Task: estimate the PET-OMat-S+D3(BJ) (machine-learned potential) result for Cd₃ZnS₃Se [R3m, rhombohedral] (remark: without LO-TO splitting).
Answer: ω_max(Γ) 287 cm-1